Calculated properties

[ωB97M-V//ωB97X-D3(BJ)] gaseous GeCl2, name: germanium dichloride: proportion of Cl 3p character in the vertically ionised molecular orbital = 54 %, proportion of Ge 4s character in the vertically ionised molecular orbital = 26 %, proportion of Ge 4p character in the vertically ionised molecular orbital = 18 %, hole-orbital RMS radius (vertical ionisation) = 2.0 Å
[ωB97M-V//ωB97X-D3(BJ)] gaseous tBuCl, name: tert-butyl chloride: proportion of Cl 3p character in the vertically ionised molecular orbital = 80 %, proportion of C 2p character in the vertically ionised molecular orbital = 14 %, hole-orbital RMS radius (vertical ionisation) = 1.6 Å
[ωB97M-V//ωB97X-D3(BJ)] gaseous InCl3(OH2), name: aquatrichloroindium: proportion of Cl 3p character in the vertically ionised molecular orbital = 99 %, hole-orbital RMS radius (vertical ionisation) = 1.8 Å
[ωB97M-V//ωB97X-D3(BJ)] gaseous AlCl3, name: aluminium trichloride: proportion of Cl 3p character in the vertically ionised molecular orbital = 100 %, hole-orbital RMS radius (vertical ionisation) = 2.3 Å
[ωB97M-V//ωB97X-D3(BJ)] gaseous InMeCl2, name: dichloro(methyl)indium: proportion of Cl 3p character in the vertically ionised molecular orbital = 54 %, proportion of C 2p character in the vertically ionised molecular orbital = 36 %, hole-orbital RMS radius (vertical ionisation) = 2.4 Å
[ωB97M-V//ωB97X-D3(BJ)] gaseous SiCl2(CO), name: carbonyldichlorosilicon: proportion of Cl 3p character in the vertically ionised molecular orbital = 37 %, proportion of Si 3s character in the vertically ionised molecular orbital = 34 %, proportion of Si 3p character in the vertically ionised molecular orbital = 24 %, hole-orbital RMS radius (vertical ionisation) = 1.9 Å
[ωB97M-V//ωB97X-D3(BJ)] gaseous PtCl4, name: platinum tetrachloride: proportion of Cl 3p character in the vertically ionised molecular orbital = 84 %, proportion of Pt 5d character in the vertically ionised molecular orbital = 16 %, hole-orbital RMS radius (vertical ionisation) = 2.3 Å
[ωB97M-V//ωB97X-D3(BJ)] gaseous BCl3(OMe2), name: trichloro(dimethyl ether)boron: proportion of Cl 3p character in the vertically ionised molecular orbital = 99 %, hole-orbital RMS radius (vertical ionisation) = 2.1 Å
[ωB97M-V//ωB97X-D3(BJ)] gaseous AuCl(C2H4), name: chloro(ethylene)gold: proportion of Cl 3p character in the vertically ionised molecular orbital = 80 %, proportion of Au 5d character in the vertically ionised molecular orbital = 19 %, hole-orbital RMS radius (vertical ionisation) = 1.5 Å
[ωB97M-V//ωB97X-D3(BJ)] gaseous GaF2Cl, name: chlorodifluorogallium: proportion of Cl 3p character in the vertically ionised molecular orbital = 93 %, proportion of F 2p character in the vertically ionised molecular orbital = 4 %, hole-orbital RMS radius (vertical ionisation) = 1.3 Å
[ωB97M-V//ωB97X-D3(BJ)] gaseous WHCl5, name: pentachlorohydridotungsten: proportion of Cl 3p character in the vertically ionised molecular orbital = 68 %, proportion of H 1s character in the vertically ionised molecular orbital = 16 %, proportion of W 5d character in the vertically ionised molecular orbital = 14 %, hole-orbital RMS radius (vertical ionisation) = 2.2 Å
[ωB97M-V//ωB97X-D3(BJ)] gaseous C2HCl3, name: trichloroethylene: proportion of Cl 3p character in the vertically ionised molecular orbital = 52 %, proportion of C 2p character in the vertically ionised molecular orbital = 44 %, residual weight of the vertically ionized orbital after projecting out the occupied free-atom shells = 4 %, hole-orbital RMS radius (vertical ionisation) = 1.9 Å